{"compound": "GaAlAs2 (P-4m2) with Si on 3.12% of the Al sites (3.4×10²⁰ cm⁻³)", "system": "ordered alloy, periodic array of neutral dopants, at the undoped r2SCAN lattice, no spin-orbit coupling", "method": "TASK on r²SCAN geometries", "remark": "not checked against measurements", "Γ-valley energy relative to the conduction band minimum in the undoped host [eV]": 0.161, "doping-induced shift of the Γ valley relative to the conduction band edge [eV]": -0.017, "undoped-host energy of the Γ–M conduction valley 0.94 of the way from Γ toward M, measured from the CBM [eV]": 0.354, "Δ energy of the conduction valley 0.94 of the way from Γ to M above the CBM, doped vs. undoped [eV]": -0.020}
{"compound": "GaAlAs2 (P-4m2) with S on 6.25% of the As sites (1.4×10²¹ cm⁻³)", "system": "ordered alloy, periodic array of neutral dopants, at the undoped r2SCAN lattice, no spin-orbit coupling", "method": "TASK on r²SCAN geometries", "remark": "not checked against measurements", "Γ-valley energy relative to the conduction band minimum in the undoped host [eV]": 0.159, "doping-induced shift of the Γ valley relative to the conduction band edge [eV]": -0.092, "undoped-host energy of the Γ–M conduction valley 0.94 of the way from Γ toward M, measured from the CBM [eV]": 0.352, "Δ energy of the conduction valley 0.94 of the way from Γ to M above the CBM, doped vs. undoped [eV]": 0.054}